Calculated properties

Sr$_{2}$Os$_{3}$B$_{5}$ (C2) / r²SCAN / ħω_p 2.67 eV / rms band velocity at the Fermi level 3.37 ×10⁵ m/s / λ × ρ$_{0}$ 25.3 ×10⁻¹⁶ Ω m² / minimum unscreened plasma frequency 2.02 eV / ħω_p (max) 3.04 eV / resistivity–mean free path product along the best axis 19.5 ×10⁻¹⁶ Ω m²
HfZrTiPd$_{4}$As$_{4}$ (Pm) / r²SCAN / ħω_p 1.01 eV / rms band velocity at the Fermi level 2.31 ×10⁵ m/s / λ × ρ$_{0}$ 121 ×10⁻¹⁶ Ω m² / minimum unscreened plasma frequency 0.79 eV / ħω_p (max) 1.12 eV / resistivity–mean free path product along the best axis 87.1 ×10⁻¹⁶ Ω m²
HfCr$_{2}$Ga$_{4}$ (I4/mmm) / r²SCAN / ħω_p 1.81 eV / rms band velocity at the Fermi level 2.98 ×10⁵ m/s / λ × ρ$_{0}$ 49.8 ×10⁻¹⁶ Ω m² / minimum unscreened plasma frequency 1.73 eV / ħω_p (max) 1.85 eV / resistivity–mean free path product along the best axis 47.9 ×10⁻¹⁶ Ω m²
Lu$_{2}$FeGa$_{8}$ (P4/mmm) / r²SCAN / ħω_p 3.76 eV / rms band velocity at the Fermi level 5.41 ×10⁵ m/s / λ × ρ$_{0}$ 20.4 ×10⁻¹⁶ Ω m² / minimum unscreened plasma frequency 3.70 eV / ħω_p (max) 3.79 eV / resistivity–mean free path product along the best axis 20.1 ×10⁻¹⁶ Ω m²